DFT results

According to r2SCAN, the point defect Cl_Se in a sheet of TeSe₂ (site fraction 1/24) (remark: doubtful) has a WF of 4.70 eV.
According to r²SCAN+rVV10, a (110)-oriented surface of cubic MnNiSn (F-43m) (t_film = 6.1 Å) has a WF of 4.41 eV.
At the r2SCAN level, a (100)-oriented surface of tetragonal NiAu (P4/nmm) (t_film = 11.3 Å) shows a WF of 4.76 eV.
At the r2SCAN level, a (010)-oriented surface of monoclinic CrRu₅ (Cm) (t_film = 5.3 Å) shows a WF of 4.54 eV.
At the MVS level, a (100) slab of LaZnGa₃ (t ≈ 9 Å, outermost Ga atoms replaced with In) shows a WF of 4.09 eV.
At the HSE12s level, the (11-20) surface of Cr2AlC (R-3m) (5.6 Å film) shows a WF of 3.96 eV.
At the PBEsol+SOC level, a (010)-oriented surface of orthorhombic UCoGe (Pnma) (t_film = 4.3 Å) shows a WF of 4.31 eV.
At the r2SCAN level, a (11-20)-oriented surface of hexagonal CaLaPd₄Ge₂ (P-6m2) (t_film = 6.5 Å) shows a WF of 3.53 eV.
According to HSEsol, a (001)-oriented surface of monoclinic MgAg₈Sn₂ (C2/m) (t_film = 12.7 Å) has a WF of 4.33 eV.
According to r2SCAN, a (110)-oriented surface of cubic MgZrIrAl (F-43m) (t_film = 9.0 Å) has a WF of 3.68 eV.
According to LDA, a (001)-oriented surface of tetragonal LaPb (I4₁/amd) (t_film = 16.6 Å) has a WF of 3.20 eV.
According to SOGGA, a (0001) slab of Mn₂Ga₂Si (≈10-Å-thick layer, indices in the ordered crystal's lattice basis) has a WF of 4.44 eV.
At the r2SCAN level, the (110) surface of Ti2CrZn (P4/mmm) (4.3 Å film) shows a WF of 4.21 eV.
At the mBEEF level, a (100) slab of BaPt₄Si₄ (≈13-Å-thick layer, indices in the ordered crystal's lattice basis) shows a WF of 4.38 eV.
According to PBEsol+SOC, the (100) surface of NpRu2Si2 (I4/mmm) (4.1 Å film) has a WF of 4.56 eV.
According to PBEsol, a (010)-oriented surface of orthorhombic Pt₅Al (Cmmm) (t_film = 5.8 Å) has a WF of 5.47 eV.